Computed values

Task: estimate the DFT-r2SCAN result for an O atom (bonded to 2 Ga and 2 Zn; 2.77 Å from the defect) at interstitial H (charge +1; as a hydroxyl; nearest metals Zn at 2.3 Å, Ga at 2.4 Å, Ga at 2.9 Å, Zn at 3.0 Å and Ga at 3.1 Å) in amorphous gallium-zinc oxide (2:1 Ga:Zn) (remark: not checked against measurements; a learned potential made the glass; includes a lasting rearrangement of the glass; without the cell's charged background, about 0.2 eV higher per unit of positive charge; with the core hole its sign may differ).
Answer: O 1s BE shift (initial state only) vs. mean O BE of the defect-free film 0.43 eV and initial-state oxygen 1s core-electron binding energy minus that of the same atom without the defect -0.01 eV

Q: What does rev-vdW-DF2 give for AlCl3 on RuAl(100), Al-terminated, precovered with acac (2.5 nm⁻²) (1.61 nm² cell, acac: acetylacetonate) (remark: this method missed its lab check on clean surfaces)?
A: The binding energy to the surface (negative if bound) is -2.76 eV.

Task: estimate the DFT-r2SCAN result for diffusive transport of platinum along the Rh(111)/TiN(111) coincidence interface (TiN terminated by Ti) (surface cell ratio 16:13, misorientation 13.9°, ε1 = -0.4% and ε2 = -0.4% in TiN) (remark: this method missed its lab check; an idealized interface; metastable, as the host can rebuild around the defect).
Answer: energy difference between the substitutional Pt–vacancy pair on Rh sites and the most stable state of Pt there 1.38 eV

Q: What does binary-encounter-Bethe (BEB) theory on G0W0 levels//ωB97X-D3(BJ) give for gaseous CuCl(NMe3) (name: chloro(trimethylamine)copper) (remark: not checked against measurements)?
A: The total electron-impact ionization cross section at 70 eV is 17.6 Å², the total electron-impact ionization cross section at 100 eV is 17.8 Å², the total electron-impact ionization cross section at 200 eV is 15.2 Å², the total electron-impact ionization cross section at 500 eV is 9.66 Å² and the total electron-impact ionization cross section at 1000 eV is 6.09 Å².

Q: What does rev-vdW-DF2 give for outward diffusion of Cl at the Mo(111) surface (1.9 Cl atoms/nm², from its most stable site 2.15 to 4.3 Å deep to that on the surface) (remark: not checked against measurements; the saddle leads to a state with a displaced host atom; not the effective barrier, as the route passes a lower minimum that would trap the atom)?
A: The saddle-point energy relative to the initial site, ZPE not included is 0.39 eV.

Task: estimate the r2SCAN+rVV10 result for a neutral Sb atom on N's site in clean (2×2)-reconstructed InN(0001) with indium adatoms (1.30 nm² simulation cell) (remark: includes a rearrangement of the surface).
Answer: mean Sb-host bond length in the third subsurface layer 2.75 Å

Task: estimate the r2SCAN on HSE06 geometries result for Nb replacing Mg in magnesia (charge 0, spin 3/2, about Oh symmetry, nucleus: Nb with 6 O at 2.21 Å, part of the defect and with the most spin) (remark: transition-metal guests' couplings missed their lab check; the orbital term is left out, and may be large; in a test radical the isotropic part was over 25% off the all-electron value).
Answer: anisotropic hyperfine constant b of ⁹³Nb (A∥ = a + 2b) 0.00 MHz

Task: estimate the PBEsol ΔSCF on r2SCAN+rVV10 geometries result for a W atom (in Cl3W; bonded to 3 Cl, and to 4 W of the surface) of the adsorbed product of the step WCl4* → WCl3* + Cl* (earlier: WCl5 dissociates at its bond to Cl) on uncovered (110) face of tungsten (adsorbed at an areal density of 0.88/nm²) (remark: not checked against measurements; the product may have lower forms; less sure for a transition metal in a compound).
Answer: XPS chemical shift of W 4f7/2 vs. W bonded to 6 F in WF6(g) (adsorbate-free surface work function added) -8.93 eV

Task: estimate the DFT-HSE06 result for a Ga–Zr defect pair (Ga_Al–Zr_Al) in aluminum nitride (charge 0, spin 1/2, about Cs symmetry, nucleus: Al with 4 N at 1.87 to 1.93 Å, 2.93 Å from the atom with the most spin, mean of 2 alike) (remark: the isotropic part lacks core polarization).
Answer: principal ²⁷Al hyperfine coupling of smallest magnitude 3.14 MHz, intermediate-magnitude principal value of the ²⁷Al hyperfine tensor 4.52 MHz and principal ²⁷Al hyperfine coupling of largest magnitude 5.56 MHz

Q: What does DFT-r2SCAN give for migration of the Mo interstitial in ruthenium monosilicide [Pm-3m, No. 221]?
A: The Bader atomic charge of molybdenum in the transition-state configuration is 0.00 e, the μ(Mo) at the transition state is 0 μB, the V_rel (saddle point) is 31.8 Å3, the minimum Mo-Si distance at the transition state is 2.22 Å and the minimum Mo-Ru distance at the transition state is 2.25 Å.

Task: estimate the r2SCAN+rVV10 result for the band of the C-C stretch of CH2 bonded to two C (mixed with the bend of CH bonded to two C and Ru; one mode per cell) at the reacting site after the step Ru(chd)(CO)3 → Ru(chd)(CO)2* + CO (chd = 1,3-cyclohexadiene) on hydroxylated α-Al2O3(0001) surface with 15.3 bridging OH groups per nm² (slab model with a cell area of 1.4 nm²) (remark: not checked against measurements; the product may have lower forms).
Answer: IR band intensity per simulation cell (electric field along the surface normal) 0.0 km/mol

Q: What does DFT-r2SCAN give for Ag replacing Si in zinc blende Si0.5Ge0.5 (chemically ordered alloy, total spin moment of 1 μ_B in the 0 charge state and 2 μ_B in the -1 charge state) (remark: the spin is unsure; this method missed its lab check)?
A: The trap level E_t − E_v (0/1-) is 0.34 eV and the trap depth E_c − E_t (0/1-) is 0.43 eV.

Task: estimate the DFT-HSE06 result for tetragonal (P42/nmc) HfO2 with Ca on 6.25% of the cation sites and W on 6.25% of the cation sites (stress-free, one quasi-random Hf28Ca2W2O64 cell) (remark: not checked against measurements; the tetragonal cell is distorted, and is tetragonal only on average).
Answer: calculated E_gap (counting any defect levels) 4.54 eV

Task: estimate the HISS result for Ti on Hf's site next to interstitial N in monoclinic HfO2 [P21/c] (net spin 0 μB at charge +3 and 1 μB at charge +2, in a metastable form at charge +3) (remark: this method missed its lab check).
Answer: trap level E_t − E_v (3+/2+) 1.66 eV and trap depth E_c − E_t (3+/2+) 4.92 eV

Task: estimate the RPBE//r2SCAN+rVV10 result for the reaction H(g) → H(surface) on H-adsorbed Rh(100) (θ = 20.9 H/nm², initially adsorbate-free surface) (in-plane supercell area: 1.15 nm2) (remark: r2SCAN+rVV10 missed its lab check; r2SCAN+rVV10's magnetism here may be an artefact).
Answer: mean reaction energy between zero coverage and this coverage -2.55 eV

Task: estimate the rev-vdW-DF2 result for solid Cr(C10H10)(CO)3 (C10H10 has SMILES CC1=Cc2ccccc2C1) (molecular solid, SG P212121, 4 f.u./primitive cell).
Answer: calculated density 1.619 g/cm³, smallest of the lattice parameters a, b and c 8.543 Å, intermediate unit cell dimension 10.575 Å, longest lattice parameter 12.086 Å and wavenumber of the lowest-lying optical phonon at the Brillouin zone center 35 cm-1

Task: estimate the HSE06 + a hydrogenic model with r2SCAN's band mass result for Sb replacing S in 2H-tungsten disulphide [P63/mmc, No. 194] (remark: not checked against measurements).
Answer: trap level E_t − E_v (0/1-) 0.09 eV and trap depth E_c − E_t (0/1-) 1.50 eV

Task: estimate the DFT-PBEsol result for the band of the O-C stretch of CH2 bonded to C and O (mixed with the C-C stretch of CH3 bonded to C; one mode per cell) at the reacting site after the step O-H* + SiMe3(OEt) → O-SiMe2(OEt)* + CH4 on α-cristobalite SiO2(101) surface with 4.9 single silanol groups per nm² (slab model with a cell area of 1.6 nm²) (remark: such values missed their lab check in r2SCAN+rVV10; the product may have lower forms).
Answer: harmonic frequency 1042 cm-1

Q: What does DD-r2SCAN give for Mg on Si's site next to interstitial C in 4H-SiC [P63mc] (in its lowest form at each charge) (remark: not checked against measurements)?
A: The P_min (q = 0), lowest principal value of the elastic dipole tensor P_ij (P > 0 for expansion) is 15.5 eV, the second-largest principal component of the elastic dipole tensor for charge state 0 (positive if the defect expands the lattice) is 23.2 eV and the elastic dipole tensor, max. principal value (q = 0, > 0 for expansion) is 37.6 eV.

Task: estimate the ωB97M-V//ωB97X-D3(BJ) result for the gas-phase silylation Al(CH3)3 + Si2Cl6 → Al(SiCl3)(CH3)2 + SiCl3CH3 (remark: not checked against measurements).
Answer: activation enthalpy ΔH‡ at 298 K for the singlet pathway from isolated reactants 83.8 kJ mol⁻¹

Task: estimate the RPBE//rev-vdW-DF2 result for the reaction Ru(CH2CHCHCH2)(PhEt)* → Ru(CH2CHCCH2)(PhEt)* + H* on Ru(10-15) precovered with 1.2 PhEt per nm² (1.69 nm² cell, PhEt: ethylbenzene) (remark: it binds differently on the clean surface).
Answer: transition-state destabilisation relative to the clean surface, both energies referenced to the gas (positive = less stable) 0.01 eV

Q: What does PBEsol + harmonic transition-state theory on rescaled r2SCAN geometries and vibrations give for He migration by the interstitial mechanism in Ta2N [P-31m] (in the fastest direction, within the (001) plane, under 1 bar of He, as if the solution stayed dilute and no compound formed) (remark: not checked against measurements; reaching this path from the most stable site may cost more)?
A: The base-10 logarithm of the permeability in atoms per meter per second at 100 °C is -50.2, the base-10 logarithm of the permeability in atoms per meter per second at 400 °C is -20.8 and the base-10 logarithm of the permeability in atoms per meter per second at 800 °C is -7.1.

Task: estimate the transition-state theory with Eckart tunneling on CCSD(T)//ωB97X-D3(BJ) result for the reaction of CrO2Cl2 with HI to form CrO2ClI and HCl in the gas phase (remark: the same calculation in ωB97M-V missed its lab check on rates; its basis overbinds saddles with such heavy atoms, so the barrier is probably too low).
Answer: decadic logarithm of the reaction rate constant in cm³ per molecule per second at 100 °C in the high-pressure limit -23.3, decadic logarithm of the reaction rate constant in cm³ per molecule per second at 200 °C in the high-pressure limit -21.2, decadic logarithm of the reaction rate constant in cm³ per molecule per second at 300 °C in the high-pressure limit -19.7 and decadic logarithm of the reaction rate constant in cm³ per molecule per second at 400 °C in the high-pressure limit -18.7

Task: estimate the DFT-HSE06 result for Pt replacing Zr in m-zirconium dioxide (charge -1, spin 1/2, about C1 symmetry, nucleus: O with 1 Pt at 1.99 Å and 2 Zr at 2.06 to 2.09 Å, 1.99 Å from the atom with the most spin) (remark: this charge is never the stable one).
Answer: p-orbital spin population in the atom's PAW sphere 0.006 electrons

Task: estimate the DFT-HSE06 result for Ca on Zn's site in zinc-blende ZnSe [F-43m].
Answer: sole stable charge state 0.00 e

Q: What does PBE0-D3(BJ)/SMD//B3LYP-D4 give for the aqueous oxidation of the Si-Si bond of SiH2F-SiH3 (a cluster model of silicon) by H2O2 with F⁻ (3 further explicit waters, etchant at 1 mol/L, its parts already together, multistep oxidation) (remark: this method missed its lab check; the change with temperature is unreliable)?
A: The log10 of the Eyring rate constant per bond (s⁻¹) at 80 °C and 1 M preassociated etchant is 5.7.

Q: What does PBEsol on rescaled r2SCAN geometries give for the Mn-Mn pair (Mn on Cu's site) in Cu [Fm-3m] (108-site supercell, 3.55 Å apart, on lattice sites 3.57 Å apart, sharing 4 host neighbours, parallel moments) (remark: the same calculation in r2SCAN missed its lab check on indium's pairs in Cu and Ag)?
A: The E_bind (> 0 attractive, < 0 repulsive) is 0.040 eV.

Q: What does rev-vdW-DF2 give for Zn_4 on clean Si(100)-p(2×2) with buckled dimers (most stable structure located, not reacted with the substrate) (remark: the same calculation in r2SCAN+rVV10 missed its lab check)?
A: The −E_form per atom of the adsorbed cluster, relative to isolated adatoms (positive = stable) is 0.04 eV, the energy per atom relative to the bulk metal is -0.01 eV, the cluster binding energy per atom with respect to atoms in vacuum (> 0 if bound) is 1.12 eV and the reaction energy for dissociation into adsorbed fragments of 2 and 2 atoms is 0.14 eV.

Task: estimate the binary-encounter-Bethe (BEB) theory on Hartree-Fock orbitals with an ωB97M-V threshold result for gaseous Hf(vinyl)4 (name: tetravinylhafnium) (remark: not checked against measurements).
Answer: ⟨σ_ion v⟩ for Maxwellian electrons at kT_e = 2 eV 9.3e-16 m³/s

Q: What does r2SCAN+rVV10 give for the band of the Si-H stretch of SiH2 bonded to two O (the higher in wavenumber of 2 such; one mode per cell) at the reacting site after the step O-H* + O-SiH3* → (O)2SiH2* + H2 (earlier: SiH3(NiPr2) binds at O-H and loses NiPr2 as HNiPr2) on amorphous InGaZnO4 with 6.9 OH/nm² (slab model with a cell area of 1.2 nm²) (remark: such values missed their lab check in r2SCAN+rVV10; one small patch, and a learned potential made the glass; the product may have lower forms)?
A: The harmonic frequency is 2212 cm-1, the Morse-estimated fundamental ν_01 is 2134 cm-1 and the harmonic vibrational frequency upon H-to-D isotopic substitution is 1591 cm-1.

Task: estimate the r2SCAN+rVV10 result for a free-standing (10-10) film of 10 cation layers cut from α (corundum, R-3c) Ga2O3 (indexed on a 5.0 × 5.0 × 13.4 Å cell, bare) (remark: not checked against measurements).
Answer: d_1,2 (cation layers numbered from the surface, mean of both surfaces) 1.032 Å, d_2,3 (cation layers numbered from the surface, mean of both surfaces) 1.669 Å, d_3,4 (cation layers numbered from the surface, mean of both surfaces) 1.348 Å, d_4,5 (cation layers numbered from the surface, mean of both surfaces) 1.492 Å and d_5,6 (cation layers numbered from the surface, mean of both surfaces) 1.394 Å

Q: What does rev-vdW-DF2 give for interstitial hydrogen just below the aluminum-terminated (100) surface of NiAl (1.5 H nm⁻², minimum-energy subsurface site no deeper than 2.15 Å) (remark: this method missed its lab check on pure metals; the clean slab may be magnetic)?
A: The energy change per hydrogen atom absorbed from H2 gas (negative if energy is released) is 0.76 eV.